Computed values

Task: estimate the RPBE//rev-vdW-DF2 result for the reaction Ir(acac)3* → Ir(acac)2* + acac* on Ir(111) (acac: acetylacetonate) (remark: this method puts whole depositions too far uphill).
Answer: reaction energy (each species adsorbed separately) -0.46 eV

Task: estimate the optB88-vdW//r²SCAN+rVV10 result for the reaction [C4H9O3P]H* + MoO2Cl2 → [C4H9O3P]MoO2Cl* + HCl at a full inhibitor layer of butylphosphonic acid (bound by BuPO3H2 → PC4H10O3* + ½ H2; 5.9 per nm²), less one molecule per cell, on Mo(110) (clean surface) (slab cell with a surface area of 1.54 nm²) (remark: not checked against measurements; the reference layer relaxed to a lower form).
Answer: reaction energy (from the separated reactants to the separated products) 0.57 eV

Q: What does r²SCAN+rVV10//rev-vdW-DF2 give for the elementary step CH3NC(CH3)NCH2* + O* → CH3NC(CH3)NCH* + OH* on Ru(10-11) (remark: not checked against measurements)?
A: The reaction energy (each species adsorbed separately) is -0.01 eV.

Task: estimate the r²SCAN+rVV10//rev-vdW-DF2 result for the dissociation of adsorbed SiHF3 into adsorbed SiHF2 and F on W(110) (remark: not checked against measurements).
Answer: reaction energy (each species adsorbed separately) -1.49 eV

Task: estimate the rev-vdW-DF2 result for NH3* → NH2* + H* on acac-precovered Rh(111) (1.9 acac/nm²) (1.57 nm² cell, acac: acetylacetonate) (remark: not checked against measurements).
Answer: reaction energy (each species adsorbed separately) 0.32 eV

Task: estimate the rev-vdW-DF2 result for the reaction SiBrN(CH3)2* → SiN(CH3)2* + Br* on Si-terminated NbSi2(10-12) (remark: not checked against measurements).
Answer: reaction energy (each species adsorbed separately) -0.36 eV

Task: estimate the PBE0-D3(BJ) on r²SCAN+rVV10 geometries result for the reaction Si-O + NH3 → Si-NH2 + H-O of one molecule with one Si-O bond in phosphosilicate glass (P/Si molar ratio 0.125, simulated as Si32P4O74) (at one 1.65 Å bond selected for a low transition-state energy, attacked Si coordinated by 4 O, leaving O by 1 P and 1 Si, Si–O–P angle 153°) (remark: the same calculation in r2SCAN+rVV10 missed its lab check on reaction energies; the glass is a bond-switching model).
Answer: reaction energy (from the free gas and the empty glass, negative if favourable) 0.31 eV

Q: What does rev-vdW-DF2//r²SCAN+rVV10 give for the etch step (*Si)2(*SiCl)SiCl → the surface without it + SiCl2(g) (SiCl2 leaving, with its neighbour's Cl) on Si(100)-(2×1) passivated with one Cl per dimer atom (two per dimer) (A = 1.18 nm² per surface cell) (remark: not checked against measurements; for the first to leave a perfect terrace)?
A: The reaction energy (to the adsorbed products, before desorption) is 4.29 eV.

Task: estimate the optB88-vdW//rev-vdW-DF2 result for SiClCH3* → SiCH3* + Cl* on the Si-terminated NiSi2(111) surface (remark: not checked against measurements).
Answer: reaction energy (each species adsorbed separately) -0.23 eV

Q: What does RPBE//rev-vdW-DF2 give for the dissociation of adsorbed SiClN(CH3)2 into adsorbed SiN(CH3)2 and adsorbed Cl on the Ru/Si-terminated (110) surface of CsCl-type RuSi (remark: not checked against measurements)?
A: The reaction energy (each species adsorbed separately) is 0.38 eV.

Task: estimate the r²SCAN on r²SCAN+rVV10 geometries result for the reaction Si-O + HCl → Si-Cl + H-O of one molecule with one Si-O bond in amorphous SiO2 network (for one 1.62 Å Si–O bond chosen for its low-energy transition state, attacked Si coordinated by 4 O, leaving O by 2 Si, Si–O–Si angle 128°) (remark: the same calculation in r2SCAN+rVV10 missed its lab check on reaction energies; a learned potential made the glass).
Answer: reaction energy (from the free gas and the empty glass, negative if favourable) 0.85 eV

Task: estimate the rev-vdW-DF2 result for the reaction Ni(acac)* → Ni* + acac* on Ni(111) (acac: acetylacetonate) (remark: this method puts whole depositions too far uphill).
Answer: reaction energy (each species adsorbed separately) 0.36 eV

Task: estimate the HSE06-D3(BJ)//r²SCAN+rVV10 with a CCSD(T) cluster correction result for the etch step (*Ge)2GeCl2 + H(g) → (*Ge)GeHCl2 + *Ge• (H• breaking the Ge-Ge back bond; once the site has reacted with 1 Cl2) on 2×1-reconstructed Si0.5Ge0.5(100) surface, one Cl per dimer atom (at a site where one Ge atom starts bonded to Cl at 2.14, Cl at 2.25, Ge at 2.43, Ge at 2.53 Å, 1.22 nm² cell) (remark: not checked against measurements; includes the strain of a crowded layer; one random arrangement of the alloy).
Answer: reaction energy (from the separated reactants to the product) -2.18 eV

Q: What does r²SCAN+rVV10 give for the reaction O-H* + O-SiH3* → (O)2SiH2* + H2 (later ligand exchange; following O-H* + SiH3(NiPr2) → O-SiH3* + HNiPr2; the grafted Si is bonded to one O of the surface) on hydroxylated α-Al2O3(0001), with 15.3 bridging OH per nm² (1.37 nm² cell) (remark: not checked against measurements)?
A: The reaction energy (to the separated products) is -0.26 eV, the reaction energy (to the adsorbed products, before desorption) is -0.33 eV and the desorption energy of the gaseous product is 0.08 eV.

Q: What does optB88-vdW//rev-vdW-DF2 give for the dissociation of adsorbed OCH(O)NCHO into adsorbed OCHNCHO and O on Cu(111) (remark: not checked against measurements)?
A: The reaction energy (each species adsorbed separately) is -0.53 eV.

Q: What does rev-vdW-DF2 give for the reaction Cu(cyclo[CH2CH2CHCHCH2CHCHCH])(hfac)* → Cu(hfac)* + cyclo[CH2CH2CHCHCH2CHCHCH]* on Al-terminated θ-CuAl2(001) (hfac: hexafluoroacetylacetonate) (remark: this method puts whole depositions too far uphill; a pose with a barely broken bond is lower)?
A: The reaction energy (each species adsorbed separately) is -0.82 eV.

Task: estimate the r²SCAN+rVV10 result for the etch step *Al + *OH + HCl(g) → *Al-Cl + H2O(g) (HCl turning OH into H2O) on (10-10) surface of AlN with one OH bonded to each outermost aluminum atom and one H to each outermost nitrogen atom (0.93 nm² slab model) (remark: not checked against measurements; the surface is metastable, as it has a lower form).
Answer: reaction energy (from the separated reactants to the separated products) -0.17 eV, reaction energy (from the separated reactants to the adsorbed products, before desorption) -0.73 eV and desorption energy of the gaseous product 0.56 eV

Q: What does r²SCAN+rVV10 give for the reaction O-H* + Ir(acac)3 → O-Ir(acac)2* + Hacac (first ligand exchange) on hydroxylated m-HfO2(-111) (2.3 terminal OH nm⁻², 2.3 bridging OH nm⁻²) (lateral cell area of 1.31 nm²) (remark: not checked against measurements; a structure isn't fully relaxed)?
A: The reaction energy (from the separated reactants to the separated products) is 0.86 eV, the reaction energy (from the separated reactants to the separated products, at the best site found) is -1.08 eV and the reaction energy (from the separated reactants to the adsorbed products, before desorption) is -1.13 eV.

Task: estimate the r²SCAN+rVV10 result for the reaction [C6H15O3Si]* + MoO2Cl2 → Cl* + [C6H15O3Si]MoO2Cl* at a full inhibitor layer of trimethoxy(propyl)silane (bound by Si(nPr)(OMe)3 → SiC6H15O3* + ½ H2; 1.8 per nm²) on Pt(111) (clean surface) (slab cell with a surface area of 1.67 nm²) (remark: not checked against measurements).
Answer: reaction energy (from the separated reactants to the adsorbed products) -1.20 eV

Task: estimate the rev-vdW-DF2//r²SCAN+rVV10 result for the reaction [C5H7O2]* + HfCl4 → Cl* + [C5H7O2]HfCl3* at a full inhibitor layer of acetylacetone (enol) (bound by Hacac + OH* → C5H7O2* + H2O; 3.1 per nm²), less one molecule per cell, on amorphous Ta2O5 with 4.7 OH per nm² (1.27 nm² cell) (remark: not checked against measurements; one patch of a glass that a learned potential made; the slab has a lower form).
Answer: reaction energy (from the separated reactants to the adsorbed products) -0.62 eV

Q: What does PBE0-D3(BJ) on r²SCAN+rVV10 geometries give for the reaction B-N + H2 → B-H + H-N of one molecule with one B-N bond in a-SiBCN containing 8 at.% H (Si28B24N54C8H10 cell) (single site picked for low TS energy, d(B–N) = 1.55 Å, attacked B coordination 3 N, leaving N coordination 2 B + 1 Si, angles to the bond at that N = 105°, 118°) (remark: the same calculation in r2SCAN+rVV10 missed its lab check on reaction energies; the glass is a bond-switching model; this glass's gap and easiest reactions may be those of defects)?
A: The reaction energy (from the free gas and the empty glass, negative if favourable) is -1.30 eV.

Q: What does rev-vdW-DF2 give for the TiCl4 + AlH2 → AlH2Cl + TiCl3 reaction with all species adsorbed on Al-terminated Al3Ti(110) (remark: this method puts whole depositions too far uphill)?
A: The reaction energy (each species adsorbed separately) is 0.11 eV.

Q: What does optB88-vdW//rev-vdW-DF2 give for *CH2NH decomposition to *CH2 + *NH over the Ni/Si-terminated (010) facet of NiSi (lattice constants b < a < c) (remark: not checked against measurements)?
A: The reaction energy (each species adsorbed separately) is -0.58 eV.

Task: estimate the r²SCAN+rVV10//rev-vdW-DF2 result for the reaction Ti(CH3CH(CH3)O)N* + H* → TiN* + CH3CH(CH3)OH* on N/Ti-terminated TiN(100) (remark: this method puts whole depositions too far uphill).
Answer: reaction energy (each species adsorbed separately) 1.77 eV